crystal  case  theory  remark  result
the gas-phase ligand exchange SiH(CH3)3 + SiH2Cl2 → SiCl(CH3)3 + SiH3Cl  -  CCSD(T)//ωB97X-D3(BJ)  not checked against measurements  H(products) − H(reactants) at 298 K -20.2 kJ mol⁻¹
amorphous SiO2 with 4.1 OH groups/nm²  C atom (in C2H5S; bonded to 2 H, C and S) of the adsorbed product of the step OH* + EtSH → SEt* + H2O, coverage 0.69 × 10¹⁴ cm⁻²  r2SCAN+rVV10  one small patch, and a learned potential made the glass; the surface is metastable, as it has a lower form; the product may have lower forms  internuclear distance of the carbon-hydrogen bond 1.09 Å; d_C-C 1.52 Å; internuclear distance of the carbon-sulfur bond 1.85 Å; height above the topmost non-hydrogen atom of the adsorbate-free surface 1.2 Å
BH3/RuAl(110), clean surface  molecular adsorption, coverage 1.00 nm⁻²  r2SCAN+rVV10  partly dissociated, with a bond stretched by over 18%  shortest bond from adsorbate B to surface Al 2.42 Å; shortest bond from adsorbate B to surface Ru 2.15 Å; shortest bond from adsorbate H to surface Ru 1.70 Å; largest change in d(B–H) from the free to the adsorbed molecule 0.227 Å
the gas-phase dissociative ionization e⁻ + Sn(OAc) → Sn + OAc⁺ (rearranged) + 2 e⁻  -  CCSD(T)//ωB97X-D3(BJ)  not checked against measurements; an atom's spin-orbit lowering may be too small  thermodynamic threshold (T = 0 K) 11.74 eV